{"formula": "amorphous HfO₂ with 6.7 OH per 100 Å² of surface", "case": "reaction Hf(NMe2)4 → HfC8H24N4(H)* (in which the surface's O-H bond parts, with what it took from the surface in brackets; Hf(NMe2)4 = tetrakis(dimethylamido)hafnium) at a full inhibitor layer of p-toluidine (bound by toluidine + OH* → C7H8N* + H2O; 4.2 per nm²), 1.19 nm² cell, gas at 10 Pa", "xc": "transition-state theory on ωB97M-V//r²SCAN+rVV10", "remark": "not checked against measurements; a higher saddle may lie on the way; one patch of a glass that a learned potential made; with estimated vibrations", "Arrhenius activation energy of the surface reaction starting from the adsorbed state at 250 °C [eV]": 3.21, "log10(k/s⁻¹) from the adsorbed state at 250 °C": -21.1, "log10(forward TOF / s⁻¹) at 250 °C, without the back reaction": -29.7}
{"formula": "clean (111) facet of Cu", "case": "reaction [C2H3O2]* + Ru(chd)(CO)3 → [C2H3O2]Ru(chd)(CO)2* + CO (Ru(chd)(CO)3 = tricarbonyl(1,3-cyclohexadiene)ruthenium) at a full inhibitor layer of acetic acid (bound by AcOH → C2H3O2* + ½ H2; 6.7 per nm²), less one molecule per cell,, 1.48 nm² cell, gas at 10 Pa", "xc": "transition-state theory on rev-vdW-DF2//r²SCAN+rVV10", "remark": "not checked against measurements; an unconfirmed saddle; with estimated vibrations", "Arrhenius activation energy of the surface reaction starting from the adsorbed state at 250 °C [eV]": 2.00, "log10(k/s⁻¹) from the adsorbed state at 250 °C": -6.8, "log10(k_rev/s⁻¹) at 250 °C": 8.8, "decadic logarithm of the reaction probability per incident molecule at 250 °C": -20.7}